## hydroxylated α-cristobalite SiO2(101) with 4.9 single silanols per nm², reaction O-SiH3* + N2H4 → O-SiH2(NHNH2)* + H2 (co-reactant's ligand exchange; following O-H* + SiH3(NiPr2) → O-SiH3* + HNiPr2; the grafted Si is bonded to one O of the surface), 1.63 nm² cell
ωB97M-V//r2SCAN+rVV10 results
remark: r2SCAN+rVV10 missed its lab check on barriers; a higher saddle may lie on the way
activation barrier relative to the adsorbed state: 1.54 eV
transition-state energy relative to the separated reactants: 0.69 eV
reverse activation energy from the adsorbed products: 1.58 eV

## amorphous MoO3 with 4.1 OH per nm² (a model of molybdenum's native oxide), reaction O-H* + Ru(EtCp)(NC4H4) → O-Ru(NC4H4)* + EtCpH (Ru(EtCp)(NC4H4) = (ethylcyclopentadienyl)(pyrrolyl)ruthenium), 1.46 nm² cell
r2SCAN+rVV10 results
remark: this method missed its lab check on barriers; one patch of a glass that a learned potential made
activation energy from the adsorbed state: 1.46 eV
transition-state energy relative to the separated reactants: 0.03 eV

## clean (111) surface of iridium, etch step CF4(g) → CF3 (on 1 Ir) + F (on 1 Ir) (CF4 breaking its C-F bond), 1.02 nm² cell
r2SCAN+rVV10 results
remark: not checked against measurements
activation barrier relative to the adsorbed state: 2.15 eV
transition-state energy relative to the separated reactants: 1.89 eV
activation barrier in the reverse direction: 2.19 eV
overall barrier (largest rise from any state to a later one): 2.15 eV

## H-terminated Si(001)-(2×1) with rebonded SB steps, reaction SiCl2(g) + H* → SiHCl2* (insertion in a surface bond) at a surface Si atom that is rebonded to a step, 4.73 nm² cell
RPBE//r2SCAN+rVV10 results
remark: not checked against measurements
activation barrier relative to the adsorbed state: 0.34 eV
transition-state energy relative to the separated reactants: 0.54 eV
ΔE‡_rev: 1.74 eV
overall energy barrier (largest rise from any state to a later one): 0.54 eV

## amorphous Al2O3 with 7.2 OH per nm², reaction C3H7Cl2Si* + H2 → C3H8Cl2Si + H* at a full inhibitor layer of trichloro(propyl)silane (bound by Si(nPr)Cl3 + H* → SiC3H7Cl2* + HCl; 2.7 per nm²), 1.11 nm² cell
optB88-vdW//r2SCAN+rVV10 results
remark: r2SCAN+rVV10 missed its lab check on layers' densities and losses; a higher saddle may lie on the way; one patch of a glass that a learned potential made; other bonds change too; the slab has a lower form
activation energy from the adsorbed state: 2.22 eV
transition-state energy relative to the separated reactants: 2.05 eV

## 2×1-reconstructed Si(001), otherwise H-terminated, reaction SiCl3* + H* → SiCl2* + HCl(g) (elimination from an adsorbed fragment; the group's Cl leaves with the other site's H, and its Si atom bonds to that site) at the two atoms of one dimer (Ge-SiCl3 and Ge-H), 2.36 nm² cell
ωB97M-V//r2SCAN+rVV10 with a CCSD(T) cluster correction results
remark: not checked against measurements
ΔE‡: 3.17 eV
reverse activation energy from the adsorbed products: 1.20 eV

## amorphous TiO2 surface with an OH density of 4.1 nm⁻², reaction Hf(OtBu)4 → Hf(OtBu)3* + OtBu* (Hf(OtBu)4 = tetrakis(tert-butoxo)hafnium), 1.46 nm² cell
optB88-vdW//r2SCAN+rVV10 results
remark: r2SCAN+rVV10 missed its lab check on barriers; crowded by its periodic images; one patch of a glass that a learned potential made
activation energy from the adsorbed state: 0.34 eV
transition-state energy relative to the separated reactants: -2.32 eV

## RuAl(110) bearing 1.0 Br per nm² on the terrace, etch step *AlBr + *Br → AlBr2(g) (the Al is an adatom, and takes Br from the terrace), 1.00 nm² cell
r2SCAN+rVV10 results
remark: not checked against measurements; a higher saddle may lie on the way; its electronic state is in doubt; r2SCAN+rVV10's magnetism here may be an artefact
kinetic barrier: 0.49 eV
reverse activation energy from the adsorbed products: 0.07 eV

## Si(001)-(2×1)-Cl surface with the in-plane lattice strained −1.5% from its unstrained value, reaction C (second layer) + Si (top layer) → C (top layer) + Si (second layer) (direct exchange between the top two layers; the two bonded atoms swap places directly, with no adatom or vacancy to help), 2.29 nm² cell
r2SCAN+rVV10 results
remark: not checked against measurements
ΔE‡: 3.45 eV
reverse reaction barrier measured from an intermediate: 2.13 eV

## Si52N56H16 supercell representing Si-rich amorphous SiN:H with 13 at% H, reaction Si-N + H2O → Si-OH + H-N of one molecule with one Si-N bond, mean over 3 typical bonds
r2SCAN+rVV10 results
remark: barely checked against measurements; the glass is a bond-switching model; probably about 0.2 eV too low, to judge by coupled cluster on molecules; many such bonds gave no path; at some sites the attacked bond doesn't fully break; at some sites it includes the molecule's move from another atom, where it may react more easily
ETS − E(lowest state of the molecule beside the bond): 1.90 eV

## bare (100) face of TiN, reaction Ru(C6H6)(chd) → Ru(chd)* + C6H6* (Ru(C6H6)(chd) = (benzene)(1,3-cyclohexadiene)ruthenium) at a full inhibitor layer of aniline (bound by aniline → C6H6N* + ½ H2; 4.5 per nm²), less one molecule per cell,, 1.78 nm² cell
rev-vdW-DF2//r2SCAN+rVV10 results
remark: not checked against measurements; from a constrained structure, not a true saddle; its electronic state is in doubt
activation energy from the adsorbed state: 3.29 eV

## bare Ru(0001), reaction AlCl3 → AlCl2* + Cl* (dissociative adsorption), 1.01 nm² cell
rev-vdW-DF2//r2SCAN+rVV10 results
remark: r2SCAN+rVV10 missed its lab check on barriers; a barrierless path may exist
activation barrier relative to the adsorbed state: 0.04 eV
transition-state energy relative to the separated reactants: -2.24 eV
ΔE‡_rev: 0.32 eV

## β-Si3N4(0001) terminated with 6.0 NH2 and 6.0 NH groups per nm², reaction N-BCl2* + NH3 + NH3 → N-BCl(NH2)* + NH3·HCl (co-reactant's ligand exchange; following N-H* + BCl3 → N-BCl2* + HCl; the grafted B is bonded to one NH of the surface), 1.50 nm² cell
r2SCAN+rVV10 results
remark: this method missed its lab check on barriers
activation barrier relative to the adsorbed state: 0.43 eV
transition-state energy relative to the separated reactants: -0.96 eV
reverse activation energy from the adsorbed products: 0.59 eV

## H-covered Ge(001)-2×1, with one Ga atom as the first atom's partner in its dimer, reaction H* + H* → H2(g) (recombinative desorption) at neighbouring atoms of two dimers in one row (Ge-H and Ge-H), no H on Ga, 2.56 nm² cell
RPBE//r2SCAN+rVV10 results
remark: r2SCAN+rVV10 missed its lab check on barriers
ΔE‡: 1.38 eV
reverse activation energy from the adsorbed products: 0.43 eV

## hydroxylated m-HfO2(001) with 7.6 bridging OH groups per nm², reaction O-H* + O-HfCl3* → (O)2HfCl2* + HCl (later ligand exchange; following O-H* + HfCl4 → O-HfCl3* + HCl; the grafted Hf is bonded to two O and one OH of the surface; one surface proton has also moved), 1.06 nm² cell
ωB97M-V//r2SCAN+rVV10 results
remark: r2SCAN+rVV10 missed its lab check on barriers; may be largely strain; the saddle may be that of another motion
ΔE‡: 1.57 eV
reverse reaction barrier measured from an intermediate: 0.75 eV
Ea,overall incl. desorption (largest energy increase from any state to a later one): 1.99 eV

## bare W(110), reaction WF5* → WF4* + F* (further dissociation; following WF6 → WF5* + F*; the grafted W is bonded to four W of the surface), 1.13 nm² cell
RPBE//r2SCAN+rVV10 results
remark: not checked against measurements
ΔE‡: 0.31 eV
ΔE‡_rev: 0.90 eV

## slab of Ge(110) whose top-layer atoms are each capped with one H, etch step (*Ge)(*GeH)2GeF + HF(g) + HF(g) → (*Ge)(*GeH)GeF2 + *GeH2 + HF(g) (HF breaking the Ge-Ge chain bond, with a second HF as the proton's relay), 1.36 nm² cell
HSE06-D3(BJ)//r2SCAN+rVV10 with a ωB97M-V cluster correction results
remark: r2SCAN+rVV10 missed its lab check on barriers
activation barrier relative to the adsorbed reactants: 2.61 eV
transition-state energy relative to the separated reactants: 1.79 eV
reverse activation energy relative to the adsorbed products: 1.67 eV

## clean GaN (11-20), reaction GaCl3(g) → GaCl2* + Cl* (dissociative adsorption; GaCl2 goes to the Ga atom and Cl to the N atom) at two bonded surface atoms (bare Ga and bare N), 1.14 nm² cell
r2SCAN+rVV10 results
remark: this method missed its lab check on barriers; a lower path may exist; its electronic state is in doubt
activation barrier relative to the adsorbed state: 3.41 eV
transition-state energy relative to the separated reactants: 0.19 eV

## clean copper (111) surface, reaction [CH2S]H* + RuO4 → [CH2S]ORuO2(OH)* at a full inhibitor layer of methanethiol (bound by MeSH → CH3S* + ½ H2; 6.1 per nm²), 1.48 nm² cell
r2SCAN+rVV10 results
remark: not checked against measurements; the adsorbed precursor is ionized, so this holds only at about one per cell
activation energy from the adsorbed state: 0.99 eV

## clean 2×1 Si(001) with all top-layer sites occupied by germanium, reaction Ga (second layer) + Ge (top layer) → Ga (top layer) + Ge (second layer) (direct exchange between the top two layers; the two bonded atoms swap places directly, with no adatom or vacancy to help), 2.36 nm² cell
RPBE//r2SCAN+rVV10 results
remark: not checked against measurements
activation barrier from an intermediate: 0.67 eV
ΔE‡_rev: 1.35 eV

## clean Si(001)-(2×1) with a single subsurface As dopant atom just under the site, reaction PH3(g) → PH2* + H* (dissociative adsorption) at the two atoms of one dimer (bare Si and bare Si), 2.36 nm² cell
rev-vdW-DF2//r2SCAN+rVV10 results
remark: r2SCAN+rVV10 missed its lab check on barriers
activation barrier relative to the adsorbed state: 0.77 eV
transition-state energy relative to the separated reactants: -0.33 eV
ΔE‡_rev: 1.63 eV